DFT results

When GaLi5Mn2 [Pbam] is calculated with PBEsol, the lowest zone-center optical phonon frequency (negative if imaginary) is 19.77 cm^-1.
We ran PET-OMat-S+D3(BJ) (machine-learned potential) on C16H22O8 [P-1] (at 2 GPa) and found that its lowest zone-center optical phonon frequency (negative if imaginary) is 76.63 cm^-1.
We ran rev-vdW-DF2 on BiISe [P21/m] and found that its lowest zone-center optical phonon frequency (negative if imaginary) is 37.73 cm^-1.
When HgMg4O5 [C2/m] is calculated with SevenNet-0 (machine-learned potential), the lowest zone-center optical phonon frequency (negative if imaginary) is 92.73 cm^-1.
We ran CHGNet 0.3.0 (machine-learned potential) on MnO6Pb2W [Fm-3m] and found that its lowest zone-center optical phonon frequency (negative if imaginary) is -176.9 cm^-1.
When Mg4Se5Y [I4/mmm] is calculated with PET-OMAD-S (machine-learned potential), the lowest zone-center optical phonon frequency (negative if imaginary) is 47.58 cm^-1.
When AgAsF4 [P4/mmm] is calculated with PET-MAD-S 1.6+D3(BJ) (machine-learned potential), the lowest zone-center optical phonon frequency (negative if imaginary) is -303.7 cm^-1.
We ran PET-OMat-S (machine-learned potential) on Ga5Lu4Sc [P4/mmm] and found that its lowest zone-center optical phonon frequency (negative if imaginary) is 42.91 cm^-1.
When Ba3CaCo2O8 [P-3m1] is calculated with MACE-MPA-0 (machine-learned potential) (remark: not the ground state), the lowest zone-center optical phonon frequency (negative if imaginary) is -98.59 cm^-1.
When Al8Gd2Ge4HgPt [C2/m] is calculated with SevenNet-l3i5 (machine-learned potential), the lowest zone-center optical phonon frequency (negative if imaginary) is 33.47 cm^-1.
When Ce2HfN2S2 [I4/mmm] is calculated with MACE-MPA-0 (machine-learned potential), the lowest zone-center optical phonon frequency (negative if imaginary) is 63.91 cm^-1.
We ran SevenNet-0 (machine-learned potential) on Co2Fe9Pt [P4/mmm] (remark: doubtful: it relaxed to a cell whose proportions differ from the given one's by over 8%) and found that its lowest zone-center optical phonon frequency (negative if imaginary) is 49.22 cm^-1.